At the MN15-L level, InCdSbTe (space group R3m) shows a calculated electronic band gap of 0.39 eV.